Computed values

transition-state theory on HSE06-D3(BJ) on r2SCAN+rVV10 geometries gives one Si atom on a free-standing h-BN sheet, one layer thick, with a 21.8° tilt boundary of pentagonal and heptagonal rings containing B–B bonds (faces of the relaxed defect differ, and one is labelled the upper face) (remark: not checked against measurements; bonds of the sheet break open; the atom probably desorbs more easily than it passes; rough, by a factor of ten or more; no tunnelling) a log10 of the rate of crossing the barrier through the sheet in s⁻¹ (from where it lands from above, 25 °C) of -26.8 and a log10 of the rate of crossing the barrier through the sheet in s⁻¹ (from where it lands from above, 400 °C) of -5.1.
transition-state theory on HSE06-D3(BJ) on r2SCAN+rVV10 geometries gives one Ar atom on free-standing monolayer 1H-WS2 with a vacancy of one W and three of its S neighbours (cut from the upper face) (remark: not checked against measurements; the defect has reconstructed, with an atom moved to another site; rough, by a factor of ten or more; no tunnelling) a log10 of the rate of crossing the barrier through the sheet in s⁻¹ (per opening, from the gas at 1 bar, 25 °C) of -63.2 and a log10 of the rate of crossing the barrier through the sheet in s⁻¹ (per opening, from the gas at 1 bar, 400 °C) of -24.6.